Calculated properties

Calculations on tetragonal Ag2 Li1 Mg1 (space group P4/mmm) with PBE (remark: doubtful: the cell and its end members may not have kept one structure) yield an E_mix (ref. MgAg and LiAg, both Pm-3m) of 3.502 meV per atom.